compound	space group	case	method	remark	conduction-band effective mass [mₑ]
Cd2TeSO8	P-4m2	at 1 GPa	GGA-PBEsol	doubtful: the cell may not be fully relaxed	0.47